r²SCAN predicts that Zn$_{2}$CdAg in Cmcm, orthorhombic has a shear modulus of 33 GPa and an E of 87 GPa.
r²SCAN predicts that ZnNaBr$_{3}$ in R-3, rhombohedral has a shear modulus of 10 GPa and an E of 26 GPa.
r²SCAN gives ordered Sn$_{0.875}$Ge$_{0.125}$O$_{2}$ in Immm, orthorhombic a shear modulus of 101 GPa and an E of 261 GPa.
r2SCAN+rVV10 predicts that Ru$_{3}$Ti$_{3}$P$_{2}$S in P-6, hexagonal has a shear modulus of 105 GPa and an E of 274 GPa.